Simulation summary

LAK on r2SCAN geometries predicts that an O atom (bonded to 1 In, 1 Ga and 2 Zn at 1.86 to 2.29 Å) in InGaZnO4 in a low-density amorphous state at 5.53 g/cm³ (pristine structure from quench run 5) (remark: such values missed their lab check; a learned potential made the glass) has a nuclear quadrupole coupling constant C_Q of ¹⁷O of -3.02 MHz.